## ordered Mg0.75Cd0.25Te in P-43m, substitutional Li impurity at the Mg site, an ordered alloy
DD-RSH-CAM results
remark: this method missed its lab check
highest stable charge: 1 e
lowest stable charge: -1 e

## galena (PbS) in Fm-3m, interstitial Si
DD-RSH-CAM results
remark: a further charge may be stable; a lower state may be missing; this method missed its lab check
highest stable charge: 4 e
lowest stable charge: 0.00 e

## ordered Ga0.75Al0.25P in P-43m, substitutional S impurity at the P site, an ordered alloy
DD-RSH-CAM results
remark: a further charge may be stable; this method missed its lab check
highest stable charge: 1 e
lowest stable charge: 0.00 e

## ordered AlSb0.125As0.875 in F-43m, substitutional Br impurity at the Sb site, an ordered alloy
DD-RSH-CAM results
remark: a further charge may be stable
highest stable charge: 2 e
lowest stable charge: 0.00 e

## 1T-hafnium disulfide, substitutional C impurity at the Hf site
DD-RSH-CAM results
highest stable charge: 2 e
lowest stable charge: -2 e

## ordered Ga0.25Al0.75P in P-43m, K at an interstitial site, an ordered alloy
HSE06 results
remark: a lower state may be missing; this method missed its lab check
highest stable charge: 1 e
lowest stable charge: 0.00 e

## Ga7AlAs8 in F-43m, Cr on Ga's site, an ordered alloy, on the 4a site with 4 As neighbours at a mean 2.46 Å
r²SCAN with HSE06 band edges results
remark: this method missed its lab check
highest stable charge: 1 e
lowest stable charge: -1 e